At the rev-vdW-DF2//r2SCAN+rVV10 level, AlMeCl2 adsorbed on Si(100)-(2×1), with one Cl on each dimer atom (coverage 0.85 per nm², intact) (remark: not checked against measurements; counts from the monomer, though the vapour can be largely dimers; at best metastable, as a reacted form is lower in r2SCAN+rVV10) shows a binding energy to the surface (negative if bound) of -0.38 eV.